Relaxed structures from a DFT study of Sn on Ga's site at the As core of the Frank partial of vacancy type in GaAs (F-43m)

They can include metastable forms and reference structures, such as a clean host or a free molecule. Learned potentials proposed many of the starting structures, and made any amorphous part.

The defect in the dipole's cell (As308Ga307Sn, charge -1), relaxed in r2SCAN:
616
Lattice="21.3215 -21.2769 -1.8854 20.0624 21.2769 1.9412 0 0 16.0337" pbc="T T T"
As 23.969 -11.876 0.049
Ga 26.288 -11.042 0.026
As 26.292 -8.583 0.031
Ga 28.538 -7.614 0.005
As 33.068 -7.458 0.031
Ga 7.868 -6.616 0.045
Ga 35.271 -6.263 0.05
As 28.513 -5.205 0.021
Ga 24.01 -4.542 0.04
As 7.921 -4.158 0.035
Ga 30.557 -3.88 0.032
As 35.277 -3.736 0.049
Ga 3.355 -2.955 0.027
As 24.107 -2.108 0.037
Ga 29.546 -1.697 0.035
Ga 26.368 -1.221 0.02
As 3.486 -0.472 0.03
As 37.704 -0.356 0.046
Ga 8.44 0.109 0.039
As 19.101 -18.344 0.09
Ga 21.49 -17.582 0.092
As 21.581 -15.118 0.071
Ga 23.94 -14.341 0.057
Ga 16.944 -14.099 0.077
As 17 -11.634 0.071
Ga 19.345 -10.948 0.065
Ga 12.429 -10.393 0.072
As 19.379 -8.498 0.063
As 12.443 -7.944 0.085
Ga 21.7 -7.753 0.053
Ga 14.81 -7.389 0.066
As 21.71 -5.308 0.053
As 14.844 -4.96 0.073
Ga 17.187 -4.328 0.068
Ga 10.273 -3.513 0.121
Ga 37.636 -2.852 0.054
As 17.26 -1.91 0.089
Ga 19.569 -1.171 0.063
Ga 14.969 2.127 0.226
Ga 12.565 -0.624 0.293
As 10.317 -1.221 0.908
As 12.635 1.77 0.879
Ga 9.471 7.559 1.78
As 7.356 6.18 1.936
As 14.091 7.653 1.921
As 9.532 10.022 1.873
As 16.305 11.026 1.948
Ga 11.682 11.329 1.909
Ga 27.457 -14.291 2.029
As 27.471 -11.787 2.038
Ga 29.684 -10.624 2.01
As 29.759 -8.159 2.029
Ga 25.151 -7.766 2.038
Ga 31.891 -6.786 2.038
As 25.153 -5.314 2.04
Ga 27.411 -4.384 2.024
As 31.887 -4.274 2.039
As 4.49 -3.839 2.034
Ga 6.874 -3.146 2.024
Ga 34.052 -2.935 2.045
As 27.733 -1.953 2.026
Ga 23.002 -1.247 2.046
As 7.032 -0.634 2.024
As 34.061 -0.305 2.039
Ga 4.738 0.312 2.042
Ga 38.947 0.452 2.048
Ga 31.873 0.996 2.029
As 22.995 1.181 2.042
Ga 25.3 1.958 2.031
As 4.957 2.815 2.01
As 32.154 3.479 2.021
Ga 7.38 3.595 2.003
Ga 34.539 4.034 2.023
As 25.303 4.364 2.022
As 18.543 4.529 2.04
Ga 27.647 4.934 2.019
Ga 20.829 5.309 2.024
As 34.65 6.52 2.013
As 27.725 7.366 2.004
As 20.847 7.747 1.991
Ga 30.103 7.873 2.008
Ga 23.16 8.487 1.996
Ga 16.334 8.584 1.96
As 30.124 10.328 2
As 23.188 10.929 1.981
Ga 25.527 11.615 1.99
Ga 18.61 11.867 1.963
As 25.565 14.059 1.982
As 18.634 14.323 1.954
Ga 20.975 15.107 1.964
As 21.042 17.565 1.956
As 22.671 -18.407 2.103
Ga 17.933 -17.491 2.093
As 25.113 -15.146 2.068
As 18.06 -15.012 2.08
Ga 20.422 -14.278 2.076
As 20.478 -11.814 2.068
As 13.546 -11.333 2.07
Ga 22.815 -11.045 2.055
Ga 15.899 -10.717 2.076
As 22.842 -8.586 2.053
As 15.925 -8.268 2.079
As 8.968 -7.565 2.053
Ga 18.27 -7.622 2.07
Ga 11.338 -7.015 2.097
As 18.298 -5.186 2.072
As 11.358 -4.577 2.103
Ga 20.61 -4.453 2.06
Ga 13.74 -4.123 2.093
As 20.697 -2.016 2.06
As 13.815 -1.73 2.115
Ga 16.152 -1.086 2.11
As 16.277 1.312 2.094
Ga 18.532 2.1 2.064
Ga 13.992 5.258 2.12
As 11.571 4.737 2.524
As 12.754 1.499 3.384
As 10.848 6.876 3.658
Ga 12.892 8.275 3.901
As 12.888 10.709 3.921
As 15.145 14.249 3.942
As 17.498 17.598 3.947
As 19.962 20.877 3.943
Ga 26.273 -11.038 4.042
As 26.281 -8.578 4.046
Ga 28.513 -7.58 4.025
As 33.072 -7.469 4.04
As 28.497 -5.182 4.037
Ga 24.016 -4.545 4.048
As 7.903 -4.158 4.044
Ga 30.553 -3.878 4.04
As 35.275 -3.737 4.048
Ga 3.341 -2.96 4.027
Ga 29.544 -1.695 4.018
Ga 26.375 -1.226 4.043
As 3.447 -0.475 4.018
As 37.7 -0.354 4.05
Ga 1.129 0.396 4.008
As 30.534 0.502 4.038
Ga 35.354 0.515 4.034
As 26.402 1.154 4.044
Ga 21.872 2.023 4.049
Ga 15.047 2.11 4.02
As 8.55 2.593 4.03
As 35.613 3.047 4.031
Ga 3.745 3.652 3.991
As 28.736 4.122 4.043
As 21.919 4.456 4.035
Ga 31.123 4.485 4.037
Ga 24.224 5.198 4.042
Ga 17.433 5.348 4.042
As 31.211 6.942 4.017
Ga 33.575 7.486 4.019
As 24.272 7.626 4
As 17.438 7.781 3.984
Ga 26.611 8.282 3.988
Ga 19.734 8.588 3.996
As 26.64 10.712 3.987
As 19.746 11.035 3.974
Ga 29.014 11.259 4.001
Ga 15.127 11.77 3.95
Ga 22.072 11.799 3.982
As 22.114 14.253 3.972
Ga 24.467 14.972 3.984
Ga 17.463 15.129 3.955
Ga 19.868 18.4 3.955
As 19.098 -18.343 4.102
Ga 21.488 -17.582 4.106
As 21.576 -15.118 4.086
Ga 23.933 -14.34 4.074
Ga 16.944 -14.109 4.084
As 23.958 -11.874 4.063
As 17.002 -11.645 4.077
Ga 19.348 -10.952 4.074
Ga 12.445 -10.411 4.076
As 19.384 -8.502 4.071
As 12.465 -7.971 4.076
Ga 21.705 -7.757 4.06
Ga 14.822 -7.379 4.096
Ga 7.862 -6.627 4.051
Ga 35.271 -6.265 4.055
As 21.716 -5.311 4.061
As 14.858 -4.947 4.109
Ga 17.202 -4.333 4.087
Ga 10.282 -3.66 4.142
Ga 37.632 -2.85 4.061
As 24.114 -2.111 4.051
As 17.294 -1.915 4.092
Ga 19.593 -1.167 4.069
Ga 12.706 -0.803 4.095
Ga 8.213 0.08 4.086
As 19.578 1.265 4.089
As 15.174 4.504 4.081
Ga 11.023 3.078 4.234
As 10.342 -1.238 4.738
Ga 28.615 1.832 4.799
Ga 9.553 7.325 5.776
As 9.594 9.877 5.829
As 7.344 6.142 5.893
As 13.992 7.525 5.935
Ga 11.681 11.309 5.922
Ga 27.491 -14.312 6.04
As 27.486 -11.803 6.032
Ga 29.712 -10.665 5.952
As 29.771 -8.186 6.002
Ga 31.889 -6.782 6.036
Ga 27.409 -4.376 6.047
As 31.888 -4.268 6.045
As 4.469 -3.846 6.036
Ga 6.843 -3.167 6.049
As 27.748 -1.948 6.047
As 34.124 -0.335 6.049
Ga 4.655 0.331 6.024
Ga 31.934 0.875 6.039
Ga 25.228 1.917 6.04
As 4.946 2.817 5.994
As 32.151 3.415 6.03
Ga 7.376 3.587 6.002
Ga 34.525 4.023 6.035
As 25.345 4.345 6.028
Ga 27.673 5.066 6.025
Ga 20.811 5.296 6.04
As 34.648 6.51 6.027
As 27.71 7.462 6.012
As 20.858 7.737 5.997
Ga 30.106 7.888 6.016
Ga 16.247 8.516 5.978
Ga 23.169 8.486 6.002
As 30.134 10.338 6.007
As 23.188 10.926 5.989
As 16.279 10.979 5.96
Ga 25.533 11.592 5.996
Ga 18.588 11.844 5.974
As 25.563 14.042 5.988
As 18.621 14.305 5.963
Ga 20.964 15.096 5.972
As 21.03 17.557 5.963
As 22.684 -18.406 6.111
Ga 17.932 -17.489 6.105
As 25.133 -15.148 6.072
As 18.057 -15.009 6.094
Ga 20.418 -14.277 6.089
As 20.476 -11.812 6.081
As 13.543 -11.33 6.09
Ga 22.811 -11.042 6.07
Ga 15.902 -10.737 6.084
As 22.84 -8.583 6.068
As 15.936 -8.297 6.083
Ga 25.148 -7.761 6.053
As 8.975 -7.569 6.058
Ga 18.276 -7.634 6.081
Ga 11.362 -7.089 6.086
As 25.152 -5.31 6.056
As 18.306 -5.2 6.085
As 11.408 -4.663 6.079
Ga 20.615 -4.463 6.07
Ga 13.743 -4.017 6.099
Ga 34.068 -2.95 6.054
As 20.693 -2.029 6.074
As 13.857 -1.57 6.111
Ga 22.996 -1.258 6.059
Ga 16.207 -1.036 6.085
As 6.918 -0.638 6.056
Ga 38.939 0.453 6.061
As 22.952 1.169 6.051
As 16.076 1.367 6.119
Ga 18.404 2.11 6.074
As 18.512 4.537 6.067
Ga 13.902 5.076 6.068
As 12.091 3.454 6.374
As 10.366 -1.195 7.3
Ga 28.615 1.833 7.273
As 10.694 6.871 7.838
Ga 8.316 0.189 7.939
Ga 12.826 8.199 7.932
As 12.87 10.662 7.932
Ga 26.288 -11.042 8.044
As 26.292 -8.583 8.049
Ga 28.538 -7.614 8.024
As 33.067 -7.455 8.047
As 28.513 -5.205 8.039
As 7.916 -4.165 8.041
Ga 10.284 -3.615 7.979
Ga 3.347 -2.956 8.04
Ga 29.546 -1.697 8.05
Ga 26.37 -1.222 8.044
Ga 12.674 -0.579 8.034
As 3.465 -0.471 8.044
Ga 1.141 0.397 8.026
As 30.533 0.502 8.038
As 26.402 1.157 8.035
As 8.578 2.82 8.036
As 35.613 3.046 8.041
Ga 3.766 3.65 8.001
As 28.735 4.127 8.013
As 21.926 4.453 8.038
Ga 31.123 4.484 8.019
Ga 24.229 5.196 8.014
As 31.21 6.941 8.019
Ga 33.573 7.488 8.03
As 24.271 7.625 8.012
As 17.449 7.784 7.979
Ga 26.61 8.28 8.033
Ga 19.742 8.587 7.99
As 26.64 10.711 8.012
As 19.748 11.034 7.979
Ga 29.013 11.254 8.009
Ga 15.106 11.755 7.955
Ga 22.073 11.797 7.989
As 15.137 14.242 7.95
As 22.11 14.25 7.979
Ga 24.462 14.963 7.985
Ga 17.457 15.126 7.963
As 17.493 17.597 7.955
Ga 19.865 18.401 7.964
As 19.959 20.879 7.96
As 19.104 -18.343 8.109
Ga 21.494 -17.583 8.112
As 21.583 -15.119 8.091
Ga 23.942 -14.342 8.078
Ga 16.945 -14.101 8.099
As 23.969 -11.877 8.068
As 17.001 -11.636 8.096
Ga 19.347 -10.949 8.088
Ga 12.432 -10.404 8.099
As 19.382 -8.499 8.089
As 12.45 -7.955 8.112
Ga 21.703 -7.754 8.075
Ga 14.818 -7.399 8.076
Ga 7.869 -6.632 8.057
Ga 35.27 -6.262 8.067
As 21.712 -5.309 8.078
As 14.856 -4.971 8.072
Ga 24.012 -4.543 8.062
Ga 17.198 -4.335 8.085
Ga 30.556 -3.881 8.051
As 35.276 -3.735 8.066
Ga 37.634 -2.851 8.073
As 24.109 -2.109 8.066
As 17.273 -1.915 8.091
Ga 19.581 -1.173 8.079
As 37.702 -0.355 8.072
Ga 35.355 0.515 8.065
As 19.577 1.259 8.051
Ga 21.871 2.019 8.055
As 15.117 4.527 8.113
Ga 17.392 5.354 8.075
Ga 14.978 2.122 8.205
Ga 10.708 4.365 8.153
As 12.61 1.764 8.794
Ga 9.461 7.576 9.797
As 13.783 -1.743 9.943
As 7.353 6.189 9.948
As 14.092 7.657 9.937
As 9.527 10.034 9.889
Ga 11.682 11.333 9.926
Ga 29.684 -10.623 10.032
As 29.76 -8.159 10.048
Ga 27.413 -4.386 10.044
As 4.494 -3.834 10.042
Ga 6.882 -3.161 10.038
As 27.735 -1.954 10.049
As 7.099 -0.645 9.98
Ga 4.778 0.315 10.014
Ga 31.872 0.996 10.047
Ga 25.298 1.956 10.049
As 4.961 2.819 10.021
As 32.154 3.479 10.039
Ga 7.374 3.61 10.028
Ga 34.539 4.033 10.045
As 25.302 4.363 10.039
Ga 27.646 4.932 10.037
Ga 20.829 5.308 10.04
As 34.65 6.518 10.039
As 27.724 7.364 10.022
As 20.847 7.747 10.008
Ga 30.103 7.87 10.024
Ga 23.161 8.486 10.012
Ga 16.337 8.585 9.976
As 30.124 10.325 10.016
As 23.188 10.928 9.998
As 16.305 11.027 9.964
Ga 25.529 11.612 10.005
Ga 18.611 11.867 9.979
As 25.564 14.058 9.993
As 18.633 14.323 9.97
Ga 20.974 15.106 9.981
As 21.037 17.564 9.971
As 22.683 -18.409 10.121
Ga 17.936 -17.492 10.112
As 25.12 -15.153 10.085
As 18.062 -15.013 10.1
Ga 20.424 -14.279 10.096
Ga 27.461 -14.293 10.053
As 20.481 -11.816 10.088
As 27.473 -11.789 10.056
As 13.542 -11.323 10.102
Ga 22.817 -11.047 10.075
Ga 15.896 -10.71 10.098
As 22.844 -8.588 10.073
As 15.918 -8.259 10.103
Ga 25.153 -7.768 10.058
As 8.961 -7.561 10.071
Ga 18.265 -7.619 10.092
Ga 11.314 -6.962 10.083
Ga 31.892 -6.786 10.056
As 25.155 -5.316 10.061
As 18.291 -5.181 10.099
As 11.319 -4.492 10.077
Ga 20.605 -4.451 10.082
As 31.888 -4.275 10.057
Ga 13.723 -4.146 10.073
Ga 34.052 -2.935 10.064
As 20.68 -2.014 10.09
Ga 22.99 -1.247 10.071
Ga 16.139 -1.071 10.083
As 34.06 -0.306 10.059
Ga 38.953 0.453 10.072
As 22.991 1.18 10.062
As 16.261 1.323 10.097
Ga 18.529 2.099 10.074
As 18.542 4.529 10.057
Ga 13.994 5.264 10.141
As 11.563 4.765 10.546
As 12.757 1.615 11.327
As 10.844 6.9 11.673
Ga 12.897 8.283 11.92
As 12.89 10.715 11.938
Ga 28.515 -7.582 12.045
Ga 3.364 -2.955 12.049
Ga 29.545 -1.695 12.036
As 3.525 -0.472 12.034
Ga 8.293 0.08 12.026
Ga 1.18 0.391 12.022
Ga 15.065 2.126 12.041
As 8.534 2.607 12.04
Ga 3.758 3.642 12.017
As 31.21 6.944 12.036
Ga 33.573 7.492 12.043
As 24.272 7.626 12.017
As 17.441 7.786 12.002
Ga 26.612 8.283 12.004
Ga 19.736 8.591 12.013
As 26.641 10.715 12.004
As 19.748 11.038 11.991
Ga 29.016 11.26 12.016
Ga 15.129 11.773 11.967
Ga 22.075 11.801 11.999
As 15.147 14.251 11.959
As 22.118 14.256 11.988
Ga 24.472 14.973 11.999
Ga 17.466 15.131 11.972
As 17.502 17.6 11.964
Ga 19.873 18.401 11.975
As 19.972 20.878 11.972
As 19.105 -18.344 12.119
Ga 21.495 -17.586 12.124
As 21.581 -15.122 12.102
Ga 23.938 -14.344 12.091
Ga 16.943 -14.105 12.101
As 23.962 -11.878 12.081
As 17.001 -11.64 12.095
Ga 26.276 -11.041 12.062
Ga 19.347 -10.95 12.091
Ga 12.43 -10.361 12.091
As 26.284 -8.58 12.064
As 19.381 -8.5 12.09
As 12.432 -7.902 12.094
Ga 21.703 -7.756 12.078
As 33.074 -7.47 12.058
Ga 14.8 -7.353 12.11
Ga 7.856 -6.625 12.073
Ga 35.273 -6.264 12.073
As 21.713 -5.31 12.08
As 28.501 -5.183 12.056
As 14.818 -4.911 12.13
Ga 24.014 -4.545 12.066
Ga 17.173 -4.32 12.102
As 7.891 -4.163 12.062
Ga 30.556 -3.878 12.059
As 35.278 -3.736 12.065
Ga 10.243 -3.56 12.138
Ga 37.636 -2.851 12.079
As 24.109 -2.111 12.07
As 17.215 -1.899 12.114
Ga 19.539 -1.165 12.087
Ga 26.372 -1.227 12.061
Sn 12.583 -0.828 12.087
As 37.703 -0.354 12.069
As 30.533 0.503 12.056
Ga 35.356 0.515 12.053
As 26.401 1.153 12.062
As 19.561 1.266 12.107
Ga 21.861 2.02 12.065
As 35.615 3.046 12.051
As 28.736 4.123 12.06
As 15.178 4.518 12.103
As 21.916 4.455 12.053
Ga 31.123 4.486 12.055
Ga 24.222 5.197 12.059
Ga 17.439 5.354 12.06
Ga 10.984 3.129 12.268
Ga 28.614 1.833 12.816
As 10.192 -1.237 12.867
Ga 9.555 7.323 13.807
As 9.597 9.875 13.848
As 7.35 6.138 13.914
Ga 11.683 11.308 13.941
Ga 29.715 -10.67 13.973
As 29.774 -8.19 14.021
As 4.963 2.808 14.021
As 32.151 3.416 14.047
Ga 7.387 3.579 14.041
As 25.344 4.347 14.044
Ga 27.673 5.07 14.042
As 34.648 6.512 14.045
As 13.993 7.527 13.953
As 27.711 7.466 14.029
As 20.858 7.737 14.014
Ga 30.107 7.896 14.033
Ga 16.248 8.518 13.996
Ga 23.169 8.486 14.02
As 30.131 10.348 14.027
As 23.188 10.926 14.006
As 16.282 10.982 13.977
Ga 25.532 11.593 14.014
Ga 18.591 11.847 13.991
As 25.56 14.042 14.007
As 18.627 14.309 13.98
Ga 20.972 15.101 13.99
As 21.046 17.563 13.979
As 22.689 -18.408 14.13
Ga 17.933 -17.49 14.119
As 25.137 -15.152 14.089
As 18.058 -15.01 14.107
Ga 20.419 -14.277 14.103
Ga 27.496 -14.316 14.06
As 20.477 -11.813 14.095
As 27.488 -11.807 14.051
As 13.536 -11.312 14.095
Ga 22.811 -11.043 14.084
Ga 15.895 -10.722 14.097
As 22.84 -8.584 14.082
As 15.921 -8.278 14.096
Ga 25.149 -7.762 14.068
As 8.972 -7.555 14.081
Ga 18.265 -7.625 14.093
Ga 11.341 -6.991 14.123
Ga 31.891 -6.784 14.054
As 25.153 -5.311 14.071
As 18.289 -5.19 14.095
As 11.337 -4.549 14.14
Ga 20.602 -4.459 14.083
Ga 27.41 -4.376 14.062
As 31.89 -4.271 14.062
Ga 13.694 -4.016 14.15
As 4.49 -3.836 14.059
Ga 6.871 -3.14 14.076
Ga 34.069 -2.951 14.07
As 20.668 -2.025 14.082
As 27.749 -1.948 14.061
Ga 22.977 -1.257 14.069
Ga 16.142 -1.032 14.142
As 7.039 -0.624 14.086
As 34.123 -0.336 14.065
Ga 4.747 0.31 14.067
Ga 38.954 0.452 14.073
Ga 31.933 0.876 14.056
As 22.947 1.171 14.066
Ga 25.224 1.918 14.055
Ga 18.386 2.107 14.095
Ga 34.525 4.024 14.052
As 18.509 4.536 14.085
Ga 13.896 5.077 14.09
Ga 20.809 5.294 14.058
As 16.05 1.372 14.155
As 13.777 -1.568 14.305
As 12.107 3.435 14.386
Ga 28.614 1.835 15.289
As 10.707 6.846 15.857
Ga 1.158 0.394 16.039
As 26.401 1.158 16.049
Ga 3.772 3.645 16.02
As 28.735 4.129 16.029
Ga 31.123 4.487 16.035
Ga 24.229 5.198 16.031
As 31.21 6.945 16.035
Ga 33.57 7.5 16.041
As 24.272 7.628 16.029
As 17.451 7.789 15.996
Ga 12.822 8.194 15.95
Ga 19.744 8.591 16.007
As 12.872 10.659 15.95
As 26.642 10.717 16.03
As 19.751 11.038 15.996
Ga 29.014 11.269 16.029
Ga 15.106 11.755 15.972
Ga 22.076 11.802 16.007
As 15.139 14.242 15.967
As 22.117 14.255 15.997
Ga 24.469 14.974 16.007
Ga 17.46 15.127 15.979
As 17.501 17.599 15.971
Ga 19.876 18.401 15.98
As 19.984 20.878 15.968
As 30.531 0.503 16.054
Ga 35.357 0.514 16.077
As 19.572 1.261 16.069
Ga 21.867 2.02 16.071
As 8.599 2.796 16.065
As 35.614 3.045 16.056
As 15.124 4.53 16.13
As 21.926 4.454 16.056
Ga 17.392 5.36 16.093
Ga 26.612 8.285 16.05
Ga 10.708 4.321 16.172
